Calculated properties

Within PBEsol, InTe (I4/mcm, No. 140) is found to have a lattice parameter along the a axis of 8.305 Å and a lattice constant c of 7.084 Å. Experiment gives it a = 8.444, c = 7.136 Å (B37).